DFT results

orthorhombic CuLaCaSe2S (Cmcm, no. 63) by r²SCAN → hole effective mass along a 1.4 m_0, hole eff. mass (b direction) 1.8 m_0, hole effective mass along the c axis 2.4 m_0
triclinic C16H20N10O4S2Zn (P-1, no. 2) by r²SCAN+rVV10 → effective mass of holes in a direction inclined at 11° to [110] 5.5 m_0, effective mass of holes in a direction inclined at 21° to [1−10] 11 m_0, hole eff. mass (19° from ab-plane normal) 17 m_0
K2Co(H2P2O7)2·2H2O (P-1) by r²SCAN+U → hole mass m_h at 14° off the b-axis 46 m_0
trigonal MnMg2I6 (P-31m, no. 162) by r²SCAN+U+rVV10 → valence-band hole effective mass within the ab plane 2.6 m_0, hole effective mass along the c axis 2.9 m_0
Ag2ReCl6 (R-3) by r²SCAN+rVV10 → valence-band hole effective mass within the ab plane 2.3 m_0, hole effective mass along the c axis 2.3 m_0
monoclinic C5H5BBrNO2 (P2_1/c, no. 14) by r²SCAN+rVV10 → hole eff. mass (b direction) 0.93 m_0, effective mass of holes in a direction inclined at 2° to [10−1] 5.2 m_0, m_h at 27° to the (100) plane normal 11 m_0
monoclinic Ca7Ge2NbN9 (P2_1/m, no. 11) by r²SCAN → hole eff. mass (b direction) 0.78 m_0, effective mass of holes in the [10−1] direction 2.5 m_0, effective mass of holes in a direction inclined at 21° to [101] 24 m_0
orthorhombic Pu2Na2KO7 (Cmcm, no. 63) by r²SCAN → hole effective mass along a 2.2 m_0, hole effective mass along the c axis 6.2 m_0, hole eff. mass (b direction) 23 m_0
monoclinic V3CaO8 (C2/m, no. 12) by r²SCAN+U → effective mass of holes at 17° to the c-axis 4.5 m_0, hole eff. mass (b direction) 20 m_0, m_h at 17° to the (100) plane normal 23 m_0
monoclinic MgSrP3O2N5 (P2_1/c, no. 14) by r²SCAN → effective mass of holes in a direction inclined at 28° to [101] 2.4 m_0, effective mass of holes in a direction inclined at 13° to [10−1] 7.5 m_0, hole eff. mass (b direction) 7.5 m_0
tetragonal RbCs3H4 (I4/mmm, no. 139) by r²SCAN+rVV10 → valence-band hole effective mass within the ab plane 0.76 m_0, hole effective mass along the c axis 1.0 m_0
TlBiTe2 (R-3m) by r²SCAN+rVV10 → valence-band hole effective mass within the ab plane 0.15 m_0, hole effective mass along the c axis 0.24 m_0
orthorhombic YS2 (Pnma, no. 62) by r²SCAN → hole effective mass along a 0.22 m_0, hole effective mass along the c axis 0.67 m_0, hole eff. mass (b direction) 17 m_0
monoclinic AgTlLiBr3 (P2_1/m, no. 11) by r²SCAN+rVV10 → valence-band hole effective mass at an angle of 5° to a 0.90 m_0, hole eff. mass (b direction) 2.2 m_0, hole eff. mass (5° from ab-plane normal) 5.7 m_0
tetragonal CuLi3O3 (P4_2/mnm, no. 136) by r²SCAN → valence-band hole effective mass within the ab plane 8.2 m_0, hole effective mass along the c axis 14 m_0
phenacite-type WLi2O4 by r²SCAN → valence-band hole effective mass within the ab plane 20 m_0, hole effective mass along the c axis 6.7 m_0